DFT results

| compound | symmetry | system | functional | remark | result |
|---|---|---|---|---|---|
| Pd5Zn (10-10) | P-62m | film thickness 8.2 Å | r²SCAN | - | average distance from each atom to its closest neighbor 2.649 angstrom; film thickness measured between the outermost atomic centers 6.781 angstrom; closest atom–atom distance 2.617 angstrom |
| GdCo2B2 | - | (101) film, about 10 Å thick, with iridium in place of the outermost cobalt | GGA-PBEsol | - | average distance from each atom to its closest neighbor 2.154 angstrom; z_max − z_min of the atomic positions 8.790 angstrom; shortest interatomic distance between a substituted site and the remainder of the film 1.991 angstrom |
| Zr2Ni3Sn2 (11-20) | R3m | film thickness 8.7 Å | r²SCAN | - | average distance from each atom to its closest neighbor 2.578 angstrom; film thickness measured between the outermost atomic centers 6.904 angstrom; closest atom–atom distance 2.494 angstrom |
| Al2Cu (010) | P2_1/m | film thickness 9.7 Å | r²SCAN | - | average distance from each atom to its closest neighbor 2.559 angstrom; film thickness measured between the outermost atomic centers 8.472 angstrom; closest atom–atom distance 2.470 angstrom |
| Ta2S3 (110) | P2_1/m | film thickness 11.4 Å | r²SCAN | - | average distance from each atom to its closest neighbor 2.381 angstrom; film thickness measured between the outermost atomic centers 10.70 angstrom; closest atom–atom distance 2.251 angstrom |
| IrCo (11-20) | P-6m2 | film thickness 7.9 Å | r²SCAN | - | average distance from each atom to its closest neighbor 2.520 angstrom; film thickness measured between the outermost atomic centers 6.524 angstrom; closest atom–atom distance 2.482 angstrom |
| Ti6Pb2O | P-3m1 | (10-10) surface, 20.6 Å film | r²SCAN | - | average distance from each atom to its closest neighbor 2.289 angstrom; film thickness measured between the outermost atomic centers 19.27 angstrom; closest atom–atom distance 2.011 angstrom |
| Lu2Pt (010) | Pnma | film thickness 9.2 Å | r²SCAN | - | average distance from each atom to its closest neighbor 2.723 angstrom; film thickness measured between the outermost atomic centers 7.395 angstrom; closest atom–atom distance 2.700 angstrom |
| Mo2Ge3 | C2/m | (001) surface, 8.0 Å film | r²SCAN | - | average distance from each atom to its closest neighbor 2.562 angstrom; film thickness measured between the outermost atomic centers 6.724 angstrom; closest atom–atom distance 2.497 angstrom |
| Ga3Al2SbN3As3 (10-10) | P31m | film thickness 5.1 Å | r²SCAN | - | average distance from each atom to its closest neighbor 2.078 angstrom; film thickness measured between the outermost atomic centers 4.782 angstrom; closest atom–atom distance 1.809 angstrom |
| In2Ga2N3As | Cm | (010) surface, 3.4 Å film | GGA-PBEsol | - | average distance from each atom to its closest neighbor 1.960 angstrom; film thickness measured between the outermost atomic centers 3.248 angstrom; closest atom–atom distance 1.834 angstrom |
| Ti5Nb2 | C2/c | (001) surface, 13.4 Å film | r²SCAN | - | average distance from each atom to its closest neighbor 2.684 angstrom; film thickness measured between the outermost atomic centers 12.92 angstrom; closest atom–atom distance 2.563 angstrom |
| Zr2BTe (11-20) | P6_3/mmc | film thickness 5.4 Å | GGA-PBEsol | - | average distance from each atom to its closest neighbor 2.478 angstrom; film thickness measured between the outermost atomic centers 4.265 angstrom; closest atom–atom distance 2.326 angstrom |
| FeRhNi2 (100) | I4/mmm | film thickness 7.1 Å | GGA-PBEsol | - | average distance from each atom to its closest neighbor 2.452 angstrom; film thickness measured between the outermost atomic centers 5.348 angstrom; closest atom–atom distance 2.436 angstrom |
| PtAu | P4/nmm | (001) surface, 8.1 Å film | GGA-PBEsol | - | average distance from each atom to its closest neighbor 2.783 angstrom; film thickness measured between the outermost atomic centers 5.974 angstrom; closest atom–atom distance 2.764 angstrom |
| MgPbSe2 (100) | C2/m | film thickness 10.1 Å | HSE | - | average distance from each atom to its closest neighbor 2.729 angstrom; film thickness measured between the outermost atomic centers 8.207 angstrom; closest atom–atom distance 2.536 angstrom |
| Nb2WCN2 (11-20) | P-6m2 | film thickness 4.4 Å | r²SCAN | - | average distance from each atom to its closest neighbor 2.081 angstrom; film thickness measured between the outermost atomic centers 2.850 angstrom; closest atom–atom distance 1.992 angstrom |
| NbPt6Ni2 (100) | C2/m | film thickness 16.5 Å | r²SCAN | - | average distance from each atom to its closest neighbor 2.624 angstrom; film thickness measured between the outermost atomic centers 15.40 angstrom; closest atom–atom distance 2.523 angstrom |
| MnFeAl2 | - | (110) film, about 8 Å thick, with indium in place of the outermost aluminum | GGA-PBEsol | - | average distance from each atom to its closest neighbor 2.543 angstrom; z_max − z_min of the atomic positions 7.606 angstrom; shortest interatomic distance between a substituted site and the remainder of the film 2.663 angstrom |
| EuIr2Si2 | I4/mmm | (100) surface, 6.1 Å film | GGA-PBEsol | - | average distance from each atom to its closest neighbor 2.509 angstrom; film thickness measured between the outermost atomic centers 4.334 angstrom; closest atom–atom distance 2.332 angstrom |
| Mn2TiSe4 | Cm | (010) surface, 5.2 Å film | r²SCAN | - | average distance from each atom to its closest neighbor 2.456 angstrom; film thickness measured between the outermost atomic centers 6.153 angstrom; closest atom–atom distance 2.358 angstrom |
| ScTiGe4 (010) | Amm2 | film thickness 3.7 Å | r²SCAN | - | average distance from each atom to its closest neighbor 2.523 angstrom; film thickness measured between the outermost atomic centers 5.334 angstrom; closest atom–atom distance 2.435 angstrom |
| BaSrPdAl (11-20) | R3m | film thickness 8.8 Å | r²SCAN | - | average distance from each atom to its closest neighbor 2.819 angstrom; film thickness measured between the outermost atomic centers 7.105 angstrom; closest atom–atom distance 2.446 angstrom |
| Cs2TlVSe4 (001) | I-42m | film thickness 11.5 Å | HSE | - | average distance from each atom to its closest neighbor 2.656 angstrom; film thickness measured between the outermost atomic centers 10.39 angstrom; closest atom–atom distance 2.231 angstrom |
| Ti2VSi2Ge (010) | Cmmm | film thickness 6.4 Å | r²SCAN | doubtful | average distance from each atom to its closest neighbor 2.564 angstrom; film thickness measured between the outermost atomic centers 4.555 angstrom; closest atom–atom distance 2.528 angstrom |
| Hf3TiBi2P2 (11-20) | P3m1 | film thickness 7.5 Å | r²SCAN | - | average distance from each atom to its closest neighbor 2.570 angstrom; film thickness measured between the outermost atomic centers 6.499 angstrom; closest atom–atom distance 2.375 angstrom |
| WRuCu2Al6 (010) | Amm2 | film thickness 6.4 Å | r²SCAN | - | average distance from each atom to its closest neighbor 2.539 angstrom; film thickness measured between the outermost atomic centers 4.941 angstrom; closest atom–atom distance 2.411 angstrom |
| Ti2PS2 | R-3m | sheet, 2 layers | r²SCAN+D3(BJ) | - | average distance from each atom to its closest neighbor 2.429 angstrom; z_max − z_min of the atomic positions 14.31 angstrom; avg. interlayer spacing 8.583 angstrom |
| Mg2SeTe | I-42d | (110) surface, 4.4 Å film | HSE | - | average distance from each atom to its closest neighbor 2.551 angstrom; film thickness measured between the outermost atomic centers 2.884 angstrom; closest atom–atom distance 2.496 angstrom |
| W5RuIr4 (110) | P4/mmm | film thickness 7.8 Å | r²SCAN | - | average distance from each atom to its closest neighbor 2.646 angstrom; film thickness measured between the outermost atomic centers 5.875 angstrom; closest atom–atom distance 2.589 angstrom |
| AlSiP3 (100) | Pnma | film thickness 5.9 Å | HSE | - | average distance from each atom to its closest neighbor 2.258 angstrom; film thickness measured between the outermost atomic centers 4.564 angstrom; closest atom–atom distance 2.192 angstrom |
| HgSbP (11-20) | P3m1 | film thickness 5.8 Å | GGA-PBEsol | - | average distance from each atom to its closest neighbor 2.670 angstrom; film thickness measured between the outermost atomic centers 5.680 angstrom; closest atom–atom distance 2.529 angstrom |